PET-MAD-S 1.6 (machine-learned potential) predicts that Ag2PdAl (F-43m) has a formation energy from the elements of -0.2 eV atom⁻¹.

PET-OMAD-S (machine-learned potential) gives Mg₃Hg₂ZnTe₆ (No. 156) a formation energy from the elements of -0.5 eV atom⁻¹.

PET-OMat-S (machine-learned potential) gives CdAuSb (No. 129) a formation energy from the elements of 0.0 eV atom⁻¹.

DFT-PBEsol gives TiVSi₄ (No. 38) (remark: doubtful: it includes the strain energy of another functional's geometry) a formation energy from the elements of -0.5 eV atom⁻¹.

PET-OMat-S (machine-learned potential) predicts that EuZnSiSe₄ (No. 40) has a formation energy from the elements of -1.0 eV atom⁻¹.

DFT (r2SCAN) gives SrCd₄La (No. 216) (remark: doubtful: it includes the strain energy of another functional's geometry) a formation energy from the elements of -0.3 eV atom⁻¹.

r2SCAN+SOC predicts that ZnCdHgSe₃ (No. 156) has a formation energy from the elements of -0.6 eV atom⁻¹.

WC predicts that In₂GaP₂Sb (No. 156) has a formation energy from the elements of -0.1 eV atom⁻¹.

DFT-PBE predicts that KLiMoO₄ (No. 8) has a formation energy from the elements of -2.1 eV atom⁻¹.

PET-OMAD-S (machine-learned potential) predicts that CdSiN2 (P-6m2) (remark: doubtful: it includes the strain energy of another functional's geometry) has a formation energy from the elements of 0.9 eV atom⁻¹.

PBE+D3(BJ) predicts that B₄N₃As (No. 187) has a formation energy from the elements of 0.2 eV atom⁻¹.

DFT-PBE gives CSiO₄ (No. 20) a formation energy from the elements of -1.8 eV atom⁻¹.

PET-OMat-S (machine-learned potential) gives NbMo₃Se₄Te₄ (No. 156) (remark: doubtful: it includes the strain energy of another functional's geometry) a formation energy from the elements of -0.5 eV atom⁻¹.

rSCAN gives CdMn₂O₃ (No. 12) (moments aligned ferromagnetically) (remark: doubtful: it includes the strain energy of another functional's geometry) a formation energy from the elements of -1.7 eV atom⁻¹.

rev-vdW-DF2 gives Cs₂Ca₂Cl₅Br (No. 65) a formation energy from the elements of -2.5 eV atom⁻¹.

PET-OMAD-S (machine-learned potential) gives ZrTi₂VSi₄ (No. 47) a formation energy from the elements of -0.5 eV atom⁻¹.